Calculated properties

At the r2SCAN+rVV10 level, the reaction [C2H3O2]* + Mo(C6H6)2 → [C2H3O2]Mo(C6H6)* + C6H6 at a full inhibitor layer of acetic acid (bound by AcOH → C2H3O2* + ½ H2; 5.6 per nm²), less one molecule per cell, on pristine TiN(100) (supercell area of 1.78 nm²) (remark: not checked against measurements; a structure isn't fully relaxed) shows an overall reaction energy, separated reactants to separated products of -0.81 eV.
According to harmonic transition-state theory on r2SCAN+rVV10//rev-vdW-DF2, bond cleavage in Mo(NH3)Cl4* yielding Mo(NH3)Cl3* and Cl* on the Mo/N-terminated (001) facet of β-phase Mo2N (remark: the same calculation in rev-vdW-DF2 missed its lab check on barriers; may include the slab's own magnetism) has a log10 of the forward rate coefficient in s⁻¹ at 200 °C of 6.1, a log10 of the forward rate coefficient in s⁻¹ at 300 °C of 7.3 and a log10 of the forward rate coefficient in s⁻¹ at 400 °C of 8.1.
According to r2SCAN+rVV10, Ni single atom on a free-standing 1H-MoTe2 monolayer with a single O-for-Te substitution in the top Te layer (landing site for approach from below) has a QB(Ni) of -0.26 e, a Hirshfeld-partitioned spin magnetization on Ni of 0.00 μ_B, a total spin moment of the cell of 0 μ_B, a shortest Ni–Mo interatomic distance of 2.33 Å and a shortest Ni–Te interatomic distance of 2.42 Å.
According to HSE06 on r2SCAN geometries, an O vacancy holding one H (charge 0; as H on metal; the missing O was bonded to 1 Ga and 2 Zn; nearest metals Ga at 1.6 Å, Zn at 1.7 Å, Zn at 2.3 Å, Ga at 3.2 Å and Ga at 3.4 Å) in amorphous gallium zinc oxide with an atomic Ga:Zn ratio of 1:1 (remark: not checked against measurements; a learned potential made the glass; this form is never the stable one in HSE06) has an rms EPR linewidth ΔB_rms (whole pattern, In, Ga and H hyperfine structure) of 28.2 mT, a standard deviation of the full EPR spectrum due to In, Ga and H hyperfine splittings excluding the largest-contributing nucleus of 2.9 mT and a normalized participation ratio of the spin density (~160-atom cell) of 0.037.
At the r2SCAN level, a Ga atom (bonded to 4 O at 1.79 to 1.88 Å) in amorphous In-Ga-Zn oxide (In:Ga:Zn = 2:2:1) (defect-free, quenched sample 1) (remark: such values missed their lab check; a learned potential made the glass) shows a NQCC C_Q for Ga-71 of -24.0 MHz and an EFG asymmetry parameter η of 0.26.
According to rev-vdW-DF2//r2SCAN+rVV10, dicarbonyl(cyclopentadienyl)(ethyl)ruthenium adsorbed on SiOCH, modeled as methylated amorphous SiO2 with 2.8 Si-CH3 and 1.4 OH per nm² (supercell area of 1.45 nm²) (remark: not checked against measurements; one patch of a glass that a learned potential made; the slab may have a lower form) has an adsorption energy of the intact molecule, negative when bound of -0.70 eV.
At the r2SCAN-D4//ωB97X-D3(BJ) level, the reaction Cd(OH)(g) + e⁻ → Cd(g) + OH⁺(g) + 2e⁻ (remark: not checked against measurements) shows a thermodynamic threshold energy at 0 K of 14.50 eV.
At the r2SCAN+rVV10 level, Ca/Zr co-substituted wurtzite AlN with cation-site fractions of 8.33% Ca and 8.33% Zr ((0001) film, equibiaxial strain +2%, one SQS realization, cell contents Al40Ca4Zr4N48) (remark: not checked against measurements) shows a longitudinal sound velocity v33^D of 9.20 km/s.